We ran DFT-PBEsol on Mg2PdH4 in I4/mmm and found that its DOS near E_F (about ±0.2 eV) is 0.123 states/eV per atom, its G_H is 42.39 GPa, its E_Hill is 107.7 GPa, its C11 is 124.4 GPa, its C12 is 75.60 GPa and its C13 is 28.85 GPa. When PdAl2F6 in Fm-3m is calculated with mBJ, the calculated direct gap E_g,dir is 0.945 eV. When CaAuSi in P-6m2 (lattice fixed to that of SrAuSi) is calculated with hybrid DFT (HSE06), the DOS near E_F (about ±0.2 eV) is 0.378 states/eV per atom and the average band velocity magnitude at E_F is 8.050 10⁵ m/s. When BaLaZn2Sn2 in P-3m1 is calculated with DFT (r2SCAN), the mean atomic volume is 29 Å³/atom. When YHfAu2Ge2 in P-3m1 is calculated with DFT-PBEsol (remark: doubtful: the cells may differ in a second way, such as a distortion that only some of them made, so their differences needn't come from the stated change), the average distance from each atom to its closest neighbor is 2.675 Å, the unit-cell parameter a is 4.329 Å, the cell parameter along the c axis is 7.126 Å and the average distance from the Hf site to its 14 nearest neighbors is 3.080 Å. When Ni2AuIn3 in Cmmm is calculated with HISS, the DOS near E_F (about ±0.2 eV) is 0.346 states/eV per atom. When BaGeTeO6 in P-6c2 is calculated with DFT (LDA), the mean high-frequency relative permittivity is 3.467, the directionally averaged long-wavelength refractive index is 1.862 and the linear birefringence (e-ray index minus o-ray index) is -0.115. When EuTi2Ir2 in I4/mmm is calculated with DFT-PBEsol, the net spin moment is 1.4 μB per atom. When SrPdRhGe2 in I-4m2 is calculated with DFT (r2SCAN), the DOS near E_F (about ±0.2 eV) is 0.632 states/eV per atom, the directionally averaged bare plasma frequency is 4.333 eV, the ab-plane unscreened plasma frequency is 4.454 eV, the c-axis Drude plasma frequency is 4.080 eV, the product of resistivity and electron mean free path, averaged over directions is 13.66 10⁻¹⁶ Ω m² and the in-plane ρλ product is 11.67 10⁻¹⁶ Ω m². We ran DFT-PBEsol on PtSn3S7Se in R3m and found that its lowest optical-branch frequency at the BZ center (negative for an imaginary mode) is 62.53 1/cm. We ran DFT (LDA) on RhIrAl2 in Fm-3m and found that its mean atomic volume is 13 Å³/atom. We ran DFT-PBEsol on Hg4Se2STe in Pm (remark: without LO-TO splitting) and found that its maximum zone-center phonon frequency (no LO-TO splitting) is 242 1/cm. When MnCuF6 in R-3 is calculated with DFT-PBEsol (remark: not the ground state), the ΔH_f is -2.0 eV per atom. We ran r²SCAN+SOC on HfAu4 in I4/m (+1% uniaxial strain parallel to [001]) and found that its mean atomic volume is 18 Å³/atom. When Ce2TiAlO6 in R-3 is calculated with DFT-PBEsol (remark: doubtful), the cell parameter along the c axis is 13.00 Å. When InTe in Fm-3m (+4.5% shear strain between [001] and [110]) is calculated with PBEsol+SOC, the DOS near E_F (about ±0.2 eV) is 0.469 states/eV per atom, the average band velocity magnitude at E_F is 9.784 10⁵ m/s, the strain energy is 2.627 meV atom⁻¹ and the tangential stress is 0.630 GPa.